Computed values

With HSE06, we obtain for tetragonal Ga<sub>3</sub>GeIr<sub>4</sub> (P4/mmm) a formation energy per atom of -0.4 eV/atom.

With optB86b-vdW, we obtain for NbPdGe (P63mc) a formation energy per atom of -0.4 eV/atom.

With GGA-PBEsol, we obtain for MoIrSi (Imma) a formation energy per atom of -0.4 eV/atom.

Calculations on hexagonal AlB<sub>2</sub> (P6/mmm) with GGA-PBEsol yield a formation energy per atom of -0.1 eV/atom. In the lab, AlB2 (P6/mmm) shows a formation enthalpy of -66.94 kJ/mol, or -0.2313 eV/atom (298 K).

With LDA, we obtain for trigonal Hg<sub>3</sub>Mg<sub>5</sub>S<sub>5</sub>Se<sub>3</sub> (P3m1) (remark: doubtful: it includes the strain energy of another functional's geometry) a formation energy per atom of -1.0 eV/atom.

With LDA, we obtain for rhombohedral AlO<sub>6</sub>Sc<sub>3</sub> (R3) (remark: doubtful: it includes the strain energy of another functional's geometry) a formation energy per atom of -3.7 eV/atom.

With vdW-DF2, we obtain for orthorhombic Cu<sub>5</sub>Ga (Cmmm) a formation energy per atom of 0.0 eV/atom.

With SevenNet-0 (machine-learned potential), we obtain for orthorhombic Al<sub>3</sub>Cu<sub>2</sub>Ni (Imma) a formation energy per atom of -0.3 eV/atom.

With r2SCAN+SOC, we obtain for orthorhombic Bi<sub>2</sub>GaIn<sub>4</sub>P<sub>3</sub> (Imm2) (remark: doubtful: it includes the strain energy of another functional's geometry) a formation energy per atom of -0.2 eV/atom.

Calculations on hexagonal AlAuV (P6<sub>3</sub>/mmc) with GGA-PBEsol (remark: not the ground state) yield a formation energy per atom of -0.2 eV/atom.

With LDA, we obtain for Tl2Na2TiTe4 (C222) (remark: doubtful: it includes the strain energy of another functional's geometry) a formation energy per atom of -0.5 eV/atom.

Calculations on ScZn<sub>3</sub>GaSe<sub>6</sub> (R3m, No. 160) with HSE06+D3(BJ) yield a formation energy per atom of -1.0 eV/atom.

Calculations on tetragonal CPb<sub>2</sub>SiSn<sub>4</sub> (I-4) with GGA-PBEsol yield a formation energy per atom of 0.4 eV/atom.

Calculations on tetragonal CuW<sub>4</sub> (I4/m) with r²SCAN yield a formation energy per atom of 0.3 eV/atom.

With rVV10, we obtain for rhombohedral In<sub>2</sub>MgO<sub>6</sub>Si (R3) (remark: doubtful: it includes the strain energy of another functional's geometry) a formation energy per atom of -2.2 eV/atom.

With optPBE-vdW, we obtain for monoclinic As<sub>2</sub>BeGe<sub>2</sub>MgP<sub>2</sub> (C2) a formation energy per atom of -0.3 eV/atom.